[r2SCAN+rVV10] Y₂Bi₄S₉ (C2/m, no. 12): shear modulus = 20 GPa, Young's modulus = 50 GPa
[r2SCAN] Zr₃Se (P4/nmm, no. 129): mean surface energy of the equilibrium shape = 0.45 J/m², share of the equilibrium shape on its main form of face = 79 %, flatness of the equilibrium shape = 6.83, elongation of the equilibrium shape = 1, sphericity of the equilibrium shape = 0.53, formation energy of a 5 nm particle = -0.563 eV per atom
[r2SCAN] ScTiN (F-43m), (100) surface: surface energy = 1.51 J/m2
[r2SCAN] beta-Sr2SiO4 (P21/c): formation energy = -3.30 eV/atom [experiment: formation enthalpy -2329 kJ/mol (monoclinic)]
[HSE06] CsIn₂GaTh₃Te₃ (C2/m, no. 12): calculated band gap = 0.00 eV
[r2SCAN+U] NiGeTeO₆ (P312, no. 149): calculated least direct gap = 3.26 eV
[r2SCAN+rVV10] K₁₃Sc₂₄S₄₀ (P3m1, no. 156): mean surface energy of the equilibrium shape = 0.35 J/m², share of the equilibrium shape on its main form of face = 59 %, flatness of the equilibrium shape = 3.3, elongation of the equilibrium shape = 1, sphericity of the equilibrium shape = 0.68, formation energy of a 5 nm particle = -1.995 eV per atom
[r2SCAN] Li₂NbO₃ (Immm, no. 71): bulk modulus = 149 GPa
[r2SCAN+rVV10] ZnSe (P3): density = 5.20 g/cm³, energy above competing phases = 33 meV/atom, cohesive energy = 2.99 eV/atom [experiment: ZnSe (cubic, F-43m): density 5.266 g/cm³ (300 K); ZnSe (zincblende, F-43m): cohesive energy 2.7 eV per atom]
[HSE06] Ba₂MgH₂S₂ (I4/mmm, no. 139): volume = 21.6 Å³/atom
[r2SCAN+rVV10] AuAlTe2 (I-42d), (101) surface: surface energy = 0.32 J/m2
[r2SCAN] Pt₄AsTe₃ (R3̄m, no. 166): shear modulus = 20 GPa, Young's modulus = 50 GPa